Computed values

PBEsol + Landauer transport run on Ru substituted on the Al site at the Al₃Sc (L1₂) Σ3 (112)[11̄0] symmetric tilt boundary, number of solute atoms per unit GB area = 0.61 nm⁻² (remark: the same calculation in r2SCAN missed its lab check on pure metals' clean boundaries; may not be converged) finished: impurity-induced excess boundary resistance (resistance × area) = 0.21 fΩ m², RA = 1.95 fΩ m², average reflection probability R = 52.4 %, Landauer conductance per unit cross-sectional area = 0.2688 ×10¹⁵ S/m²
r2SCAN + Landauer transport run on Ni at the Σ11 (332)[1-10] symmetric tilt grain boundary in fcc Cu, substituting for Cu, 0.83 solute atoms per nm² (remark: this method missed its lab check on pure metals' clean boundaries; the solute hardly binds there; the solute's site lies off the boundary plane; may not be converged) finished: impurity-induced excess boundary resistance (resistance × area) = 0.013 fΩ m², RA = 0.196 fΩ m², average reflection probability R = 18.0 %, Landauer conductance per unit cross-sectional area = 0.9203 ×10¹⁵ S/m²
LAK + Landauer transport run on C at the Σ3 (110) twist grain boundary in bcc W, interstitial, 4.69 solute atoms per nm² (remark: the same calculation in r2SCAN missed its lab check on pure metals' clean boundaries; the functionals differ widely on the added resistance; may not be converged) finished: impurity-induced excess boundary resistance (resistance × area) = -0.59 fΩ m², RA = 1.48 fΩ m², average reflection probability R = 50.8 %, Landauer conductance per unit cross-sectional area = 0.3439 ×10¹⁵ S/m²
r2SCAN + Landauer transport run on substitutional Ag on Ni sites at the Σ3 (111)[11̄0] STGB in CsCl-structured NiAl, number of solute atoms per unit GB area = 1.76 nm⁻² (remark: this method missed its lab check on pure metals' clean boundaries; may not be converged) finished: impurity-induced excess boundary resistance (resistance × area) = 0.060 fΩ m², RA = 0.760 fΩ m², average reflection probability R = 45.1 %, Landauer conductance per unit cross-sectional area = 0.5934 ×10¹⁵ S/m²
r2SCAN + Landauer transport run on Ru at the Σ11 (113)[1-10] symmetric tilt grain boundary in bcc Mo, substituting for Mo, 3.04 solute atoms per nm² (remark: this method missed its lab check on pure metals' clean boundaries; may not be converged) finished: impurity-induced excess boundary resistance (resistance × area) = 0.113 fΩ m², RA = 0.971 fΩ m², average reflection probability R = 54.2 %, Landauer conductance per unit cross-sectional area = 0.5588 ×10¹⁵ S/m²
PBEsol + Landauer transport run on S solute at the fcc Ir Σ5 (001) twist boundary, solute in place of Ir, solute density per area 1.35 nm⁻² (remark: the same calculation in r2SCAN missed its lab check on pure metals' clean boundaries; may not be converged) finished: impurity-induced excess boundary resistance (resistance × area) = 0.071 fΩ m², RA = 0.672 fΩ m², average reflection probability R = 57.8 %, Landauer conductance per unit cross-sectional area = 0.8608 ×10¹⁵ S/m²
LAK + Landauer transport run on substitutional Ru on the Co sublattice at the Σ5 (310)[001] symmetric tilt boundary in fluorite CoSi₂, number of solute atoms per unit GB area = 1.12 nm⁻² (remark: the same calculation in r2SCAN missed its lab check on pure metals' clean boundaries; a lower structure may exist; may not be converged) finished: impurity-induced excess boundary resistance (resistance × area) = -0.040 fΩ m², RA = 2.43 fΩ m², average reflection probability R = 65.7 %, Landauer conductance per unit cross-sectional area = 0.2702 ×10¹⁵ S/m²
r2SCAN + Landauer transport run on F at the (112̄2)[11̄00] symmetric tilt grain boundary in hcp Ru, solute in place of Ru, solute density per area 4.23 nm⁻² (remark: this method missed its lab check on pure metals' clean boundaries; may not be converged) finished: impurity-induced excess boundary resistance (resistance × area) = 0.295 fΩ m², RA = 0.687 fΩ m², average reflection probability R = 53.5 %, Landauer conductance per unit cross-sectional area = 0.7795 ×10¹⁵ S/m²
PBEsol + Landauer transport run on manganese substituted for silicon at the (101) twin boundary in MnP-structured NiSi, number of solute atoms per unit GB area = 1.98 nm⁻² (remark: the same calculation in r2SCAN missed its lab check on pure metals' clean boundaries; a lower structure may exist; what a magnetic solute adds depends strongly on the functional; may not be converged) finished: impurity-induced excess boundary resistance (resistance × area) = 0.74 fΩ m², RA = 2.34 fΩ m², average reflection probability R = 59.7 %, Landauer conductance per unit cross-sectional area = 0.2549 ×10¹⁵ S/m²
PBEsol + Landauer transport run on Ti solute at the fcc Rh Σ3 (112)[11̄0] STGB, solute in place of Rh, solute density per area 5.65 nm⁻² (remark: the same calculation in r2SCAN missed its lab check on pure metals' clean boundaries; may not be converged) finished: impurity-induced excess boundary resistance (resistance × area) = 0.192 fΩ m², RA = 0.577 fΩ m², average reflection probability R = 57.0 %, Landauer conductance per unit cross-sectional area = 0.9875 ×10¹⁵ S/m²
PBEsol + Landauer transport run on substitutional Co (on Si) at the (131) twin interface in Strukturbericht C54 TiSi₂, 1.37 solute atoms nm⁻², cell setting with a shortest and c longest (remark: the same calculation in r2SCAN missed its lab check on pure metals' clean boundaries; may not be converged) finished: impurity-induced excess boundary resistance (resistance × area) = 0.020 fΩ m², RA = 1.94 fΩ m², average reflection probability R = 54.7 %, Landauer conductance per unit cross-sectional area = 0.2822 ×10¹⁵ S/m²
LAK + Landauer transport run on magnesium at the Σ19 (331)[11̄0] symmetric tilt grain boundary in fcc aluminum, solute in place of Al, solute density per area 1.15 nm⁻² (remark: the same calculation in r2SCAN missed its lab check on pure metals' clean boundaries; may not be converged) finished: impurity-induced excess boundary resistance (resistance × area) = 0.022 fΩ m², RA = 0.404 fΩ m², average reflection probability R = 35.2 %, Landauer conductance per unit cross-sectional area = 0.8718 ×10¹⁵ S/m²